First-principles data

hexagonal BN, $\mathrm{H_{i}}$-$\mathrm{H_{i}}$ pair, at the measured lattice, charge -1, spin 1/2, about C2h symmetry, nucleus: B with 1 H at 1.41 Å and 3 N at 1.49 to 1.50 Å, 1.41 Å from the atom with the most spin, mean of 2 alike by r²SCAN on HSE06 geometries (remark: this charge is never the stable one) -> e²qQ/h for ¹¹B 1.46 MHz, net spin within the atom's Voronoi cell 0.119 electrons